First-principles data

| formula | space group | functional | electronic permittivity by r2SCAN |
|---|---|---|---|
| GaIn3P4 | P-43m | r²SCAN | 9.63 |
| Ca5O6Zn | C2/m | r²SCAN | 3.74 |
| Li(C2H3N)(BF4) | P2_1/c | r²SCAN | 1.87 |
| Se2TlY | R-3m | r²SCAN | 7.36 |
| tetragonal AIS | - | r²SCAN | 6.61 |
| SeO2 | P42/mbc | r²SCAN | 3.92 |
| orthorhombic calcium hafnate | Pnma | r²SCAN | 4.09 |
| GaO6Sc3 | Cmc2_1 | r²SCAN | 4.38 |